| Compound | Case | Method | Remark | Mean I-Ge ICOHP (added I bonded to 1 Ge) [eV] | Mean I-Ge bond order ICOBI (added I bonded to 1 Ge) |
|---|---|---|---|---|---|
| initially unpassivated, dimerized germanium (100) in the buckled p(2×2) structure, after adsorbing 4.7 iodine atoms per nm² | lateral cell area of 1.28 nm² | r²SCAN+rVV10 | from a provisional projection | -5.17 | 0.96 |